First-principles data

Li2ZnSnSe4 in Pc, Te substituting for Se (site 2 of 4), 1 in 16 by HSE06 hybrid DFT => lattice constant a 6.781 Å, lattice constant b 7.104 Å, lattice constant c 10.83 Å, mean distance from the doped site to its 4 nearest neighbours 2.703 Å, change in volume per atom 1.476 %
HfTi₃CN₃ in Pm3̄m by r2SCAN meta-GGA => lattice constant a 4.344 Å
GaInSTe in Pm, bismuth on the tellurium site (4-fold site), 1 of 8 replaced by DFT (PBEsol) => lattice constant a 4.716 Å, lattice constant b 4.058 Å, lattice constant c 10.67 Å, mean distance from the doped site to its 4 nearest neighbours 2.831 Å, change in volume per atom -1.222 %
rock salt magnesium oxide, gallium on the magnesium site, Ga doping level: 3.7% by r2SCAN meta-GGA => lattice constant a 4.212 Å, mean distance from the doped site to its 6 nearest neighbours 2.183 Å, change in volume per atom 1.235 %
Zn₈SSe₇ in R3m by r2SCAN meta-GGA => lattice constant a 3.982 Å, lattice constant c 78.04 Å
SnVW₂S₈ in Cm, molybdenum on the tungsten site (site 1 of 2), 1 of 4 replaced by rVV10 => lattice constant a 24.84 Å, lattice constant b 3.308 Å, lattice constant c 5.975 Å, mean distance from the doped site to its 6 nearest neighbours 2.468 Å, change in volume per atom -0.041 %
scheelite-type YVO4 in I41/a, Ge substituting for V, 12.5% Ge by r2SCAN meta-GGA => lattice constant a 5.031 Å, lattice constant c 11.20 Å, mean distance from the doped site to its 4 nearest neighbours 1.765 Å, change in volume per atom 0.102 %
CrTaP in P31m by r2SCAN meta-GGA => lattice constant a 6.423 Å, lattice constant c 3.310 Å